First-principles data

When a film with its surfaces parallel to the (110) planes of PdPtSc2 (t ≈ 9 Å, outermost Pd atoms replaced with Ru) is calculated with DFT-PBEsol, the work function is 3.96 eV. We ran DFT-HSE06 on a (001) film of Pt2NiCu3 (about 11 Å thick (on the ordered crystal's own axes), with Co for the outermost Cu) (remark: doubtful) and found that its work function is 4.94 eV. When SnAg2La(11-20) (space group P6_3/mmc) (11.9 Å thick film) is calculated with DFT-PBEsol, the work function is 3.82 eV. When AgCoZr4(101) (space group P4/mcc) (6.2 Å thick film) is calculated with DFT-PBEsol, the work function is 3.59 eV. We ran mTASK on Al2Ru(001) (space group I4/mmm) (12.6 Å thick film) and found that its work function is 2.17 eV. When a film with its surfaces parallel to the (100) planes of ZnNiRh4 (thickness ≈ 13 Å, indices referred to the ordered cell) is calculated with DFT-r2SCAN, the work function is 5.02 eV. We ran r2SCAN-L on SrBaF2(11-20) (space group R-3m) (8.8 Å thick film) and found that its work function is 2.23 eV. We ran DFT-PBEsol on a film with its surfaces parallel to the (100) planes of ZnAuNi2 (thickness t ≈ 8 Å (ordered-cell indices), Cu substitution at the outermost Au sites) and found that its work function is 4.90 eV. When CuNiBa6(11-20) (space group P-31c) (7.6 Å thick film) is calculated with DFT-PBEsol, the work function is 2.32 eV. When AlNb2Ta(110) (space group P4/mmm) (9.5 Å thick film) is calculated with DFT-HSE06, the work function is 4.85 eV. When the (001) surface of WAg (space group Cmme) (9.3 Å film) is calculated with WC, the work function is 4.70 eV. We ran v2-sregTM on AgYSi(010) (space group Pnma) (8.3 Å thick film) and found that its work function is 3.88 eV.